Calculated properties

When hexagonal 4H-TbScO<sub>3</sub> (space group P31c, zero stress) is calculated with r2SCAN+rVV10 (remark: not checked against measurements; the 4H hexagonal cell's phonons weren't tested), the mean distance between terbium and its coordinating neighbours is 2.303 angstrom, the Tb effective coordination number is 5.7, the mean distance between scandium and its coordinating neighbours is 2.100 angstrom and the Sc effective coordination number is 5.7.